HISS run on Fe [Fm3̄m] (remark: doubtful) finished: theoretical VBM–CBM gap = 0.00 eV; vs measured: Fe (phase not stated): band gap = 0 eV (a metal, no gap)
vdW-DF2 run on Sr₂Mg₆Sn₃ [P6̄2m], (101̄0)-oriented surface, 14.9 Å slab finished: theoretical VBM–CBM gap = 0.00 eV
DFT-r2SCAN run on Sc₂InN, (101̄0) surface slab, thickness: approx. 14 Å, indexing: ordered cell, substitution: Tl for outermost In finished: theoretical VBM–CBM gap = 0.00 eV
DFT-HSE06 run on SrCaTi₂O₆ [I4̄2m], (100)-oriented surface, 10.8 Å slab finished: theoretical VBM–CBM gap = 4.08 eV